At the a calculation of effective masses (r2SCAN on HSE06's structure, without spin-orbit coupling) level, orthorhombic GaLiO2 [Pna2_1] shows a r2SCAN-calculated average mh* of 1.95 m_0, an electron effective mass for density of states calculations of 0.42 m_0, a minimum directional electron effective mass of 0.41 m_0, an electron effective mass in the heaviest direction of 0.45 m_0, an energy separation to the next conduction band at the CBM of 3.43 eV and a m*_DOS,h of 2.46 m_0.
According to r2SCAN+rVV10, monoclinic NaKSb2S4 [P2/c] has a calculated VBM–CBM gap of 1.4 eV.
At the r2SCAN+rVV10, averaged at 300 K level, tetragonal GaZn2AgTe4 [I-4] shows a ⟨mh*⟩ of 0.47 m_0.
According to r2SCAN+rVV10, orthorhombic Cr2SeSBr2 [Pmm2] (remark: the magnetic order is undecided) has a net magnetic moment μ of 1.0 μB/atom.
At the r2SCAN+rVV10 level, rhombohedral CdSeO3 [R-3] shows a ρ_calc of 5.41 g/cm^3, a ΔE vs. competing phases of 81 meV atom⁻¹ and an E_coh per atom of 3.61 eV atom⁻¹.
At the r2SCAN, for one domain at 0 K level, hexagonal SnAuTb3S7 [P6_3] shows a magnitude of the longitudinal piezoelectric coefficient d33 along c of 31.7 pC/N.
According to r²SCAN, tetragonal Cs2SeI4 [I4/mmm] (wavelength: 633, thickness: 10) has a lowest plasma energy ħω_p over all polarisations of 0.02 eV, a principal plasma energy ratio ħω_p,mid/ħω_p,max of 1, a width of the transparency window above the lowest plasmon of 3.52 eV, a reflectivity R(λ = 633 nm) of 43 %, a plasmonic quality factor −ε1/ε2 at 633 nm of 0.00 and a color coordinate L* of 43.
According to r2SCAN+U, CuNiCr2O6 [R3] has a formation energy from the elements of -1.6 eV atom⁻¹.